Calculated properties

According to r²SCAN, Cu on Ga's site next to Si on As's site in zinc-blende GaAs (space group F-43m) (in its lowest form at each charge) (remark: the pair may not be bound) has a lowest diagonal component of the elastic dipole tensor in its principal axes, for charge state -2 and a Fermi level at the valence band edge (positive if it swells the crystal) of -6.9 eV, an intermediate principal value of the force dipole tensor (elastic dipole, positive for dilation of the crystal) in the -2 charge state, E_F at the valence band top of -0.3 eV and an elastic dipole tensor, max. principal value (q = -2, E_F at VBM, > 0 for expansion) of -0.3 eV. According to r²SCAN, an O atom (bonded to 2 In and 2 Zn at 2.00 to 2.21 Å) in amorphous oxide of In and Zn in the atomic ratio 1:5 (melt-quench model no. 5, without defects) (remark: such values missed their lab check; a learned potential made the glass) has a ¹⁷O QCC (C_Q) of 2.25 MHz and an electric-field-gradient (EFG) asymmetry η of 0.41. At the ωB97M-V/SMD//B3LYP-D4 level, the third transition state in the aqueous oxidation of the Si-Ge bond of SiH(OH)2-GeH3 (a cluster model of SiGe) by H2O2 with HF (3 further explicit waters, etchant at 1 mol/L, its parts already together, multistep oxidation; at this point: Ge-O forms, Si-Ge breaks, O-O breaks and H transfer) shows a Wiberg bond index of the Si–Ge bond to the leaving group of 0.65, a net atomic charge of the silicon centre from intrinsic atomic orbitals of 1.38 e and a net atomic charge of the leaving Ge from IAO population analysis of 0.12 e. At the ωB97M-V//ωB97X-D3(BJ) level, gaseous Mo(NH2)4 shows a ground-state spin multiplicity of 1. At the binary-encounter-Bethe (BEB) theory on G0W0 levels//ωB97X-D3(BJ) level, gaseous NbCl5(PH3) (name: pentachloro(phosphine)niobium) (remark: not checked against measurements) shows a total ionization cross section at an incident electron energy of 12 eV of 0.677 Å², a total ionization cross section at an incident electron energy of 15 eV of 4.26 Å², a total ionization cross section at an incident electron energy of 20 eV of 11.2 Å², a total ionization cross section at an incident electron energy of 30 eV of 19.9 Å², a total ionization cross section at an incident electron energy of 50 eV of 26.2 Å² and a total ionization cross section at an incident electron energy of 70 eV of 27.0 Å². According to r2SCAN+rVV10//rev-vdW-DF2, the reaction cyclo[C(O)CH2CH2CCHCH2CH2CH]* → cyclo[C(O)CCH2CH2CHCCH2CH2]* + H* on Pt(111) (remark: the same calculation in rev-vdW-DF2 missed its lab check) has an E_a from the adsorbed reactant of 0.45 eV. At the RPBE on r2SCAN geometries level, the Na_i defect in TaB2 (tantalum diboride) (space group P6/mmm, #191) (remark: not checked against measurements; it pushes an atom of B off its site) shows a Na defect formation energy (reference: elemental bulk Na) of 11.43 eV. At the HISS level, the (C_O–La_Hf) defect complex in m-hafnium oxide (4-coordinate O site, mean O–Hf bond length 2.20 Å, spin-only moments 1 μB (charge -2) and 0 μB (charge -3), charge -3 in a higher-lying local minimum) (remark: the pair isn't bound at some charges; this method missed its lab check) shows an E(2-/3-) - E_VBM of 4.70 eV and an E_CBM - E(2-/3-) of 1.87 eV. According to TASK on r2SCAN+rVV10 geometries, 2H-MoS2 (P63/mmc) substitutionally doped with tin to 7.7×10²⁰ cm⁻³ (4.17% of the molybdenum sites) (layered bulk, q = 0 dopants in a periodic supercell, cell fixed at the host r2SCAN+rVV10 lattice, dopant site mm2, spin-orbit coupling not included) (remark: not checked against measurements; another form is close in energy, and other methods may prefer it; its carriers are neither clearly free nor bound) has a M_tot per dopant of 1.99 Bohr magnetons, a magnetic moment of the tin atom of 0.04 Bohr magnetons and a magnetic moment on the atoms neighboring Sn of 0.00 Bohr magnetons. According to ωB97M-V//ωB97X-D3(BJ), the gas-phase dissociation BMe3(thf) → BMe3 + THF (thf: tetrahydrofuran) (remark: not checked against measurements) has a 0 K bond dissociation energy of 0.30 eV. According to rev-vdW-DF2, the band of the rock of CH3 bonded to Si (mixed with the antisymmetric Si-C stretch of CH3 bonded to Si; the 3rd highest in wavenumber of 4 such; one mode per cell) at the reacting site after the step SiMe3Cl → SiMe3* + Cl* on clean alpha-Al2O3 (0001) (cell covering 1.4 square nanometres) (remark: not checked against measurements; other bonds also changed, which the equation doesn't show; the product may have lower forms) has a surface-normal component of the infrared intensity per cell of 68 km/mol. At the HSE06 on r2SCAN geometries level, an O atom (bonded to 2 Ga and 1 Zn; 2.72 Å from the defect) at two interstitial H from a split H2 (charge 0; as one H on metal and a hydroxyl; the metals nearest to either H are Ga at 1.6 Å, Ga at 2.4 Å, Ga at 2.5 Å, Zn at 2.8 Å and Ga at 3.0 Å) in amorphous oxide of Ga and Zn in the atomic ratio 5:1 (remark: such values missed their lab check; a learned potential made the glass) shows a ¹⁷O QCC (C_Q) of 5.84 MHz. According to HSE06 on r2SCAN geometries, a Ga atom (bonded to 5 O; 3.59 Å from the defect) at an O vacancy holding one H (charge -1; as H on metal; the missing O was bonded to 2 Ga and 1 Zn; nearest metals Ga at 1.6 Å, Zn at 1.8 Å, Ga at 3.1 Å, Zn at 3.4 Å and Ga at 3.5 Å) in amorphous oxide of Ga and Zn in the atomic ratio 2:1 (remark: such values missed their lab check; a learned potential made the glass; metals trap two of the electrons) has a ⁷¹Ga C_Q of 13.0 MHz. According to r2SCAN+rVV10, O2(ads) on clean Re(0001) (coverage 0.95 per nm², reacted: split into 2 × O (on Re), 1 O-O bond opened) (remark: this method missed its lab check; other products may be lower) has an adsorption energy with surface reaction, referenced to the gas-phase molecule (exothermic negative) of -7.67 eV. At the HSE06 at r2SCAN's lattice level, the (N_O–H_i) defect complex in rutile germanium dioxide (charge +1, Cs symmetry, local vibrational mode: the 2nd highest of 3, a bend or wag of H across its bond to O) shows a wave number within the harmonic approximation of 1271 cm-1. At the PW6B95-D3(BJ)//ωB97X-D3(BJ) level, the product complex of the gas-phase ligand exchange Ti(CH3)Cl3 + Al(N(CH3)2)3 → Ti(N(CH3)2)(CH3)Cl2 + Al(N(CH3)2)2Cl (singlet) (remark: not checked against measurements) shows an enthalpy change from the free reactants at 298 K of -176.4 kJ/mol. According to PBEsol ΔSCF on r2SCAN+rVV10 geometries, a Cl atom (bonded to W) of intact adsorbed WCl6 on clean NiAl(110) (adsorbate coverage of 1.08 per nm²) (remark: not checked against measurements; partly dissociated, with a bond stretched by over 18%; may be in another magnetic state; at best metastable, as a reacted form is lower; a charge-transfer final state, so the main line may lie higher) has a Cl 2p3/2 binding energy shift relative to Cl bonded to W in gas-phase WCl6 (work function of the adsorbate-free surface added) of -3.25 eV. At the harmonic transition-state theory on r2SCAN+rVV10//rev-vdW-DF2 level, adsorbed HCO → adsorbed CH + adsorbed O on η2-CuAl(001) with Al/Cu termination, lattice axes labelled so that b < c < a (remark: the same calculation in rev-vdW-DF2 missed its lab check on barriers) shows a log10 of the forward rate coefficient in s⁻¹ at 200 °C of 5.9, a log10 of the forward rate coefficient in s⁻¹ at 300 °C of 7.1, a log10 of the forward rate coefficient in s⁻¹ at 400 °C of 7.9 and a common logarithm of the rate constant of the back reaction in s⁻¹ per site, at 300 °C and unit coverages of -1.8. At the rev-vdW-DF2 level, the elementary step H2O* ⟶ OH* + H* on a Ru(10-15) surface precovered with 2,4-dimethylpentadienyl (C7H11) at 1.2 nm⁻² (1.69 nm² cell, dmpd: 2,4-dimethylpentadienyl) (remark: not checked against measurements) shows a ΔE_rxn (species adsorbed separately) of -0.76 eV. According to RPBE//rev-vdW-DF2, Ni(iPr-amd)2 adsorbed on Al-terminated Ni2Al3(10-11) (iPr-amd: N,N'-diisopropylacetamidinate) (remark: the same calculation in rev-vdW-DF2 missed its lab check on binding energies; some starts fell apart, so it may be short-lived) has a harmonic Gibbs free energy of adsorption at 10 Pa and 200 °C of -0.26 eV, a harmonic Gibbs free energy of adsorption at 10 Pa and 300 °C of 0.13 eV and a harmonic Gibbs free energy of adsorption at 10 Pa and 400 °C of 0.50 eV. At the r²SCAN level, the S_Zn defect in zinc blende ZnS (charge 0, C3v symmetry, atom: the defect's S, with 3 S as neighbours) (remark: the structure may be metastable in r2SCAN; the structure changed as it relaxed; may depend on the cell's size and k-points) shows an ω_E (stiffest axis, all other atoms clamped) of 253 cm-1, a ν̃_E (intermediate-stiffness axis, all other atoms fixed) of 188 cm-1 and a lowest vibrational wavenumber from the single-atom partial Hessian (all other atoms frozen) of 187 cm-1. At the r2SCAN ΔSCF level, an added O atom (bonded to 3 W at 1.99 to 2.13 Å; 1.2 Å outside the electrode's outer plane) at interstitial O (1.2 Å outside the electrode's outer plane) in a stack of W(110)–amorphous SiO2–W(110) junction with O added at an areal density of 1.8 nm⁻² (remark: atoms' shifts narrowly missed their lab check; one small model of the interface; the stack has a lower, rebuilt form; the oxide's binding energies are probably too high) shows a Fermi-level-referenced O 1s binding energy (calibrated with one measured line) of 530.43 eV. At the LC-ωPBE-D3(BJ)/SMD//B3LYP-D4 level, the aqueous cleavage of the Ge-Ge bond of GeH2(GeH3)-GeH3 (a cluster model of germanium) by water (6 further explicit waters, in pure water, an alternative to the lowest path found, direct path with no adduct) (remark: this method missed its lab check; ωB97M-V's barriers for Ge and SiGe are far above those from measured etch rates) shows a ΔG‡ at 25 °C (maximum rise in G from the reactants or any prior minimum) of 176.3 kJ/mol. According to HSE, the N_As defect in Al8As7Sb (space group F-43m, #216) (ordered-alloy host, Wyckoff position 24g, coordinated by 4 Al atoms (mean bond length 2.47 Å)) has an only thermodynamically stable charge state of 0.00 e.